Computed values

DFT (PBEsol) gives W5SiN6 [P3m1, no. 156] a bulk modulus of 312 GPa. ωB97X gives AlB2N2P [P3m1] (at 4 GPa) a calculated electronic band gap of 5.56 eV.